First-principles data

r²SCAN run on Sc3ZnGa2 in P-3m1, no. 164 finished: bulk modulus = 85 GPa
r²SCAN run on spinel zinc rhodium oxide (1 0 0) (remark: may be polar) finished: surface energy = 1.91 J/m2
r²SCAN run on Ca3Fe2O7 in Cmc21 finished: density = 4.22 g/cm³, energy above competing phases = 2 meV/atom, cohesive energy = 5.39 eV/atom, states at Fermi level = 0.16 per eV per atom
r²SCAN run on La2Mn2O3Se2 in I4/mmm, no. 139 finished: magnetisation μ0M in r2SCAN = 0.00 T
an optimally tuned hybrid (PBE-based, with a spin-orbit correction) run on chalcopyrite silver indium selenide in I-42d, no. 122 finished: calculated excess of the least direct gap over the band gap, by the optimally tuned hybrid = 0.00 eV
r2SCAN+rVV10 run on YCuI in P-3m1, no. 164 finished: formation energy = -0.88 eV/atom
r2SCAN+U+rVV10 run on Ni2V4O9 in Cc, no. 9 finished: volume = 9.8 Å³/atom
r²SCAN run on Nb2Pt3 in Immm, no. 71 finished: formation energy = -0.72 eV/atom
HSE06, on r2SCAN's cells run on CaTi(BO3)2 in R-3 finished: HSE06 gap's slope with pressure = 24.3 meV per GPa, HSE06 gap's slope with the logarithm of the volume = -2.99 eV
diffusion Monte Carlo on cohesion (with LDA's fixed nodes, against r2SCAN) run on α-aluminum oxide finished: correction by diffusion Monte Carlo to the cohesive energy = 0.01 eV per atom
r²SCAN run on Ni4Ga3Al in R3, no. 146, non-spin-polarized finished: density = 8.05 g/cm³, cohesive energy = 4.30 eV/atom, states at Fermi level = 0.324 per eV per atom
r2SCAN+rVV10 run on Rb2Na4Ni2O5 in Pnnm finished: bulk modulus = 51 GPa